Simulation summary

orthorhombic Al2PbO4 (Ama2, orthorhombic) / r²SCAN (remark: signs depend on the cell's orientation) / electronic part of the linear electro-optic coefficient r51: -0.10 pm/V / electronic part of the linear electro-optic coefficient r42: 0.31 pm/V / electronic part of the linear electro-optic coefficient r13: -0.10 pm/V / electronic part of the linear electro-optic coefficient r23: 0.32 pm/V / electronic part of the linear electro-optic coefficient r33: -1.09 pm/V
tetragonal CdBeGe2P4 (I-4, tetragonal) / r²SCAN+SOC / intrinsic carrier concentration n_i at T = 600 K: 3e+14 cm⁻³ / intrinsic carrier concentration n_i at T = 900 K: 4.1e+16 cm⁻³
hexagonal CrPrGe3 (P6_3/mmc, hexagonal) / r²SCAN / percent a-axis strain at 1% volumetric strain: 0.26 / percentage lattice strain Δc/c at 1% volume dilatation: 0.48
orthorhombic WO2Cl2 (Pmc2_1, orthorhombic) / r²SCAN and r²SCAN+rVV10 (remark: signs depend on the cell's orientation) / electro-optic coefficient r33: 28.1 pm/V / electro-optic coefficient r13: 3.79 pm/V / electro-optic coefficient r51: 0.87 pm/V / electro-optic coefficient r42: 0.69 pm/V / electro-optic coefficient r23: 0.19 pm/V
tetragonal Sn3Ba4O10 (I4/mmm, tetragonal), CB electrons / r²SCAN+SOC / maximum PF/τ at 300 K: 2.7 ×10¹⁰ W/(m K² s) / maximum PF/τ at 600 K: 6.9 ×10¹⁰ W/(m K² s) / maximum PF/τ at 900 K: 11 ×10¹⁰ W/(m K² s)
Ti3GaN (Cmcm) / r²SCAN / a-axis resistivity at 300 K: 16 μΩ cm / b-axis resistivity at 300 K: 100 μΩ cm / resistivity ρ_c at T = 300 K: 38 μΩ cm
layered perovskite TiSr2O4 / r²SCAN / compressive thermal stress along a per unit temperature rise in a fixed cell at 300 K: 4.5 MPa/K / thermal pressure coefficient along the b axis at 300 K: 4.5 MPa/K / thermal pressure coefficient along the c axis at 300 K: 4.5 MPa/K
orthorhombic Au4CdK2S4 (Ibam, orthorhombic) / r²SCAN / root-mean-square displacement of K along one axis at 298 K: 0.174 Å / root-mean-square displacement of Cd along one axis at 298 K: 0.160 Å / root-mean-square displacement of Au along one axis at 298 K: 0.161 Å / root-mean-square displacement of S along one axis at 298 K: 0.156 Å
tetragonal PdSrF4 (I4/mcm, tetragonal), CB electrons / r²SCAN+SOC / Seebeck coefficient S at T = 900 K and doping concentration 1e+18 cm⁻³: -795 uV/K / Seebeck coefficient S at T = 900 K and doping concentration 1e+19 cm⁻³: -598 uV/K / Seebeck coefficient S at T = 900 K and doping concentration 1e+20 cm⁻³: -400 uV/K / Seebeck coefficient S at T = 900 K and doping concentration 1e+21 cm⁻³: -205 uV/K
orthorhombic CoFeO5P (Pnma, orthorhombic) / HSE / optical permittivity ε_opt: 3.85 / refractive index (RI): 1.96 / birefringence magnitude: 0.191 / reflectivity below the band gap: 0.105 / high-frequency polarizability α_∞: 10.2 Å³ per formula unit
ceria (CeO2) / r²SCAN / Frohlich parameter (hole): 1.9 / Fröhlich coupling constant α_e: 3.6
NbCu2 (P6/mmm) / r²SCAN / ħω_p,a: 2.6 eV / Drude plasma energy ħω_p in the c direction: 7.6 eV
tetragonal Ga2MgSiAs4 (I-42m, tetragonal), T/K = 600 / r²SCAN / 50% thermal conductivity accumulation frequency: 47 cm⁻¹ / 90% thermal conductivity accumulation frequency: 109 cm⁻¹
orthorhombic SnHgCu2Se2S2 (Fmm2, orthorhombic), T/K = 300 / r²SCAN / lattice thermal conductivity κ_L in the a direction: 1.6 W/m-K / phonon thermal conductivity along b: 1.8 W/m-K / LTC along the c-axis: 1.2 W/m-K
rhombohedral W2Ba3O9 (R-3m, rhombohedral) / HSE / optical permittivity ε_opt: 4.26 / refractive index (RI): 2.06 / birefringence magnitude: 0.125 / reflectivity below the band gap: 0.120 / high-frequency polarizability α_∞: 24.7 Å³ per formula unit
Ba2InOsO6 (Fm-3m) / r²SCAN and HSE06 / optical permittivity ε_opt: 4.80 / lattice contribution to the static dielectric constant: 15.1 / refractive index (RI): 2.19 / birefringence magnitude: 0.000 / reflectivity below the band gap: 0.139 / high-frequency polarizability α_∞: 18.6 Å³ per formula unit